Simulation summary

[PBE] OsSe2 [Pa-3], Bi substituting for Se, 1 in 16 (remark: doubtful): electronic DOS in a window of about ±0.4 eV centered on the Fermi energy = 0.285 states/eV per atom
[PBEsol] TiNiSi₂ [Pmmn, #59], (100) surface, 5.8 Å thick layer: work function = 4.61 eV
[MACE-MPA-0 (machine-learned potential)] Cd3Hg3S2Se4 [P3m1], P substituting for Se (site 2 of 4), 1 in 12: substitution energy = 0.94 eV
[LDA] MoPtS₃Se [Pm, #6], atomically thin sheet, 3L (remark: doubtful): work function = 5.66 eV
[LDA] tetragonal KSbF₆ [P4₂/mcm, #132]: formation energy = -2.67 eV per atom
[HSE06@PBE] BaS [P63/mmc], (11-20) surface, 6.6 Å film: theoretical minimum vertical band gap = 2.583 eV [observed: bulk BaS (NaCl type, Fm-3m): smallest direct gap = 3.94 eV (single crystal, 2 K, direct gap at X point)]
[HSE06] K4BePAs [R3m], (11-20) surface, 5.7 Å film: electron affinity = 1.28 eV
[PBEsol] Hf3Ru3BiAsP [P-6]: cell volume per atom = 16.7 Å³/atom
[HSE06@PBE] Y2O3, (0001) film, about 10 Å thick: theoretical E_gap = 3.80 eV
[revPBE] ordered Sc₀.₁₂₅Ga₀.₁₂₅Al₀.₇₅N [F-43m, #216]: CBM effective mass = 0.53 m0
[PBEsol+U] ordered Mo₀.₅W₀.₅O₃ [P4mm, #99]: highest Γ-point phonon frequency of the simulation cell = 1003 cm⁻¹
[PBE+SOC] 2H-WTe₂, atomically thin sheet, 2L: ionization energy = 4.42 eV
[PBE] B1 TaC: electronic DOS in a window of about ±0.4 eV centered on the Fermi energy = 0.317 states/eV per atom
[PBEsol] trirutile Fe₂TeO₆, substitutional P on the O site (P(O)) (site 2 of 2), 8.33% P doping (remark: doubtful): total spin magnetic moment of the cell = 9.265 μ_B, largest local magnetic moment (spin contribution) = 2.886 μ_B
[PET-MAD-S 1.6 (machine-learned potential)] ferroelectric LiTaO3 [R3c]: elastic constant C44 = 91.50 GPa, Voigt-Reuss-Hill Poisson ratio ν_VRH = 0.216, longitudinal sound speed in the polycrystalline material = 5.729 km s⁻¹, S-wave velocity of the polycrystalline material = 3.449 km s⁻¹, Debye characteristic temperature from elastic data = 519.1 K [observed: C44 = 96 GPa (single crystal, 298 K, constant field), Poisson's ratio = 0.207 (trigonal, 298 K, Hill average of measured adiabatic single-crystal elastic constants), longitudinal speed of sound = 6.19 km/s (acoustic velocity for backward Brillouin scattering), transverse speed of sound = 3.514 km/s (trigonal, 298 K, Hill average of single-crystal elastic constants), Debye temperature = 527.6 K (trigonal, 298 K, from elastic constants, Hill average of measured adiabatic single-crystal elastic constants)]
[TPSS] MoSSe [P-6m2, #187], substitutional Bi on the Mo site (Bi(Mo)) (next to 6 Se), 1 of 8 replaced (remark: doubtful: it includes the strain energy of another functional's geometry): substitution energy = 5.59 eV
[PBE] AuCuSn₂ [Imm2, #44], (010) surface, 10.7 Å thick layer: mean NN distance = 2.678 angstrom, slab thickness d between the centres of the outermost atoms = 10.37 angstrom, min. internuclear distance = 2.520 angstrom
[PBE] beta-CoGa, (110) surface, 12.2 Å thick layer: electronic DOS in a window of about ±0.2 eV centered on the Fermi energy = 0.600 states/eV per atom
[PBE] Sc₂O₃, thin (0001)-oriented layer, thickness: approx. 7 Å: ionization energy = 8.33 eV
[HSE06@PBE] LaYO₂I₂ [Imma, #74], atomically thin sheet, number of layers: 1: ionization energy = 6.93 eV
[HSEsol] AuPS₄ [I-4, #82], (100) surface, 16.4 Å thick layer: electron affinity = 5.51 eV
[r2SCAN] ordered Hf₀.₅Ti₀.₅C [R-3m, #166], neutral Ti-on-Hf antisite defect (Ti(Hf)), supercell size: 28 atoms, reference: pure elements: energy of formation = 0.34 eV
[PET-MAD-S 1.6 (machine-learned potential)] Ag2CdSn [P21/m]: formation energy = 0.03 eV per atom
[PBEsol] WMo₂ [I4/mmm, #139]: a = 3.138 angstrom, unit cell dimension c = 9.423 angstrom
[PBEsol] VGaSb [P3112]: formation energy = -0.09 eV per atom
[PBE] ordered Sn₀.₄Ge₀.₃Si₀.₃ [Imm2, #44], substitutional Al on the Sn site (Al(Sn)) (next to 2 Si and 2 Sn), 12.5% Al doping: electronic DOS in a window of about ±0.4 eV centered on the Fermi energy = 0.112 states/eV per atom
[PBEsol] TiH [Fm-3m], neutral H vacancy, 54-atom cell: electronic DOS in a window of about ±0.4 eV centered on the Fermi energy = 0.873 states/eV per atom
[mBJ] AlGa₂N₃ [Imm2, #44], neutral vacancy on the Al sublattice (V(Al)), cell size N_atoms = 30: total spin magnetic moment of the cell = 3 μ_B, largest local magnetic moment (spin contribution) = 0.539 μ_B
[PBEsol] PbHgS₂ [R3m, #160], neutral Hg-on-Pb antisite defect (Hg(Pb)), supercell size: 28 atoms, reference: pure elements: energy of formation = 0.78 eV
[PBE+D3(BJ)] ordered GaSe₀.₅S₀.₅ [R3m, #160], atomically thin sheet, 3L: cleaving energy = 0.31 J m-2
[r2SCAN+rVV10] ordered Hf₀.₅Ti₀.₅Si, thin (100)-oriented layer, ~7 Å thick, indexed on the ordered crystal's axes, outermost Ti replaced by Zr: work function = 3.60 eV
[PBE] B2 CoAl [Pm-3m], (110) surface, 12.0 Å film: electronic DOS in a window of about ±0.2 eV centered on the Fermi energy = 0.551 states/eV per atom